Calculations on AgZn(SO4)2 (C2/m) with DFT (r2SCAN) yield a maximum local spin magnetic moment μ_spin within a sphere of 0.45 Bohr magnetons.

With r2SCAN+U, we obtain for NbVO4 (C2/c) a maximum local spin magnetic moment μ_spin within a sphere of 1.49 Bohr magnetons.

Calculations on VFePd4 (P4/mmm) with DFT (r2SCAN) yield a maximum local spin magnetic moment μ_spin within a sphere of 3.35 Bohr magnetons.

With DFT (r2SCAN), we obtain for Ca2Ru3O8 (C2/m) a maximum local spin magnetic moment μ_spin within a sphere of 1.18 Bohr magnetons.

With r2SCAN+rVV10, we obtain for Ag3RuCl8 (R-3m) a maximum local spin magnetic moment μ_spin within a sphere of 1.22 Bohr magnetons.

Calculations on Y2CoAu (P4/mmm) with DFT (r2SCAN) yield a maximum local spin magnetic moment μ_spin within a sphere of 1.57 Bohr magnetons.

With DFT (r2SCAN), we obtain for dichromium carbide (Pnnm) a maximum local spin magnetic moment μ_spin within a sphere of 1.89 Bohr magnetons and an energy of the lowest competing magnetic order relative to the lowest altermagnetic order of -61 meV per magnetic atom.

Calculations on MnHfO4 (P2/c) with r2SCAN+U yield a maximum local spin magnetic moment μ_spin within a sphere of 2.54 Bohr magnetons.

With DFT (r2SCAN), we obtain for FeRuRh2Ir4 (P4/mmm) a maximum local spin magnetic moment μ_spin within a sphere of 3.10 Bohr magnetons.

Calculations on Cs3PuNb2O8 (P-3m1) with r2SCAN+U yield a maximum local spin magnetic moment μ_spin within a sphere of 4.42 Bohr magnetons.

Calculations on Li5Mn3O8 (P1) with r2SCAN+U yield a maximum local spin magnetic moment μ_spin within a sphere of 3.32 Bohr magnetons.

Calculations on FeGeAsO (Pmc2_1) with DFT (r2SCAN) yield a maximum local spin magnetic moment μ_spin within a sphere of 3.25 Bohr magnetons and an energy of the lowest competing magnetic order relative to the lowest altermagnetic order of -177 meV per magnetic atom.

With r2SCAN+rVV10, we obtain for Ti2PdBi (P-3m1) a maximum local spin magnetic moment μ_spin within a sphere of 0.82 Bohr magnetons.

With r2SCAN+U+rVV10, we obtain for Rb2PbMnI6 (R-3) a maximum local spin magnetic moment μ_spin within a sphere of 4.61 Bohr magnetons.

With DFT (r2SCAN), we obtain for RbTlRhF6 (P312) a maximum local spin magnetic moment μ_spin within a sphere of 0.37 Bohr magnetons.

With r2SCAN+rVV10, we obtain for Cs2TcBr5Cl (I4mm) a maximum local spin magnetic moment μ_spin within a sphere of 2.09 Bohr magnetons.

With r2SCAN+U, we obtain for LiCo(SO4)(OH) (P21/c) a maximum local spin magnetic moment μ_spin within a sphere of 2.60 Bohr magnetons, a mean spin splitting ⟨ΔEs⟩ of the filled bands (topmost 1 eV) of 0.025 eV, an average spin splitting within 1 eV above the conduction band minimum of 0.005 eV and an energy of the lowest competing magnetic order relative to the lowest altermagnetic order of 0.0 meV per magnetic atom.

With r2SCAN+U, we obtain for CuZnIrO4 (Imma) a maximum local spin magnetic moment μ_spin within a sphere of 0.65 Bohr magnetons and an energy of the lowest competing magnetic order relative to the lowest altermagnetic order of -30 meV per magnetic atom.

Calculations on La3AlCrS7 (P6_3) with DFT (r2SCAN) yield a maximum local spin magnetic moment μ_spin within a sphere of 3.36 Bohr magnetons and an energy of the lowest competing magnetic order relative to the lowest altermagnetic order of -149 meV per magnetic atom.

With r2SCAN+U+rVV10, we obtain for ZrVBr6 (P-31m) a maximum local spin magnetic moment μ_spin within a sphere of 2.47 Bohr magnetons.

Calculations on Ta3Te4Se2 (P3m1) with r2SCAN+rVV10 yield a maximum local spin magnetic moment μ_spin within a sphere of 0.44 Bohr magnetons.

Calculations on CoPt2Zn8 (Immm) with DFT (r2SCAN) yield a maximum local spin magnetic moment μ_spin within a sphere of 1.47 Bohr magnetons.

With DFT (r2SCAN), we obtain for Fe2Co4Ge2C (I4/mmm) a maximum local spin magnetic moment μ_spin within a sphere of 2.60 Bohr magnetons and an energy of the lowest competing magnetic order relative to the lowest altermagnetic order of -171 meV per magnetic atom.

Calculations on Sr3Co2O6 (C2/c) with r2SCAN+U yield a maximum local spin magnetic moment μ_spin within a sphere of 2.94 Bohr magnetons.